Computed values

silicon phosphide (SiP), two-dimensional structure, bilayer, 180° twist, P on top of Si by DFT (LDA) => electron affinity (EA) 4.8 eV
VSn in P6/mmm, hexagonal by RPA@r2SCAN => E_f -0.1 eV/atom
WNbSe2S2 in P3m1, 4 + 4 superlattice by DFT (LDA) (remark: doubtful: it includes the strain energy of another functional's geometry) => E_f -0.9 eV/atom
Ba2Mg4Au2ZnCd in P4mm, tetragonal, m/n superlattice, m = 2, n = 2 by HSEsol+SOC => calculated band gap 0.0 eV
Ni6MnBi in Fm-3m, 1 + 1 superlattice by DFT (LDA) => E_f 0.1 eV/atom
Sr2SiGeO6 in Pmma, orthorhombic, m/n superlattice, m = 2, n = 2 by DFT (r2SCAN) => lowest photon energy hν with α ≥ 10 μm⁻¹ 6.345 eV, optical reflectance for 589 nm light 11.56 %, refractive index at 589 nm 2.030, 589 nm extinction coefficient 0.001, refractive index at 193 nm 2.187, 193 nm extinction coefficient 0.161
Al2TeSSe in Cc, monoclinic by r2SCAN+D3(BJ) => calculated band gap 2.9 eV
NbPt3 in I4/mmm, tetragonal by SCAN+rVV10 => density of states N(E) averaged over approximately E_F ± 0.4 eV 0.509 states/eV per atom
NaAgCdS2 in P3m1, trigonal by hybrid DFT (HSE06) => E_f -0.7 eV/atom
Lu2MnNi2 in Immm by DFT-PBEsol => E_f -0.3 eV/atom
TiV2Mo in Immm, orthorhombic by DFT (r2SCAN) => calculated band gap 0.0 eV
TiTcNiAl in F-43m by DFT (r2SCAN) (remark: doubtful: the average over energy may be far from the value at the Fermi level itself, and can even change the other way) => density of states N(E) averaged over approximately E_F ± 0.4 eV 0.292 states/eV per atom
UNiP2 in P4/nmm by PBEsol+SOC (remark: doubtful) => density of states N(E) averaged over approximately E_F ± 0.4 eV 1.433 states/eV per atom, largest local magnetic moment (spin contribution) 0.794 μB, highest atom-resolved orbital moment m_L in absolute value 0.925 μB
Ta4ReWMnCr in Pmm2, orthorhombic, m/n superlattice, m = 1, n = 1 by r2SCAN+rVV10 => mean atomic volume 15 Å3/atom
BaSr3In4P4 in I4mm, tetragonal by PBEsol+D3(BJ) => density of states N(E) averaged over approximately E_F ± 0.4 eV 0.290 states/eV per atom
CdTiGa2 in P4/mmm, tetragonal by rev-vdW-DF2 => density of states N(E) averaged over approximately E_F ± 0.4 eV 0.407 states/eV per atom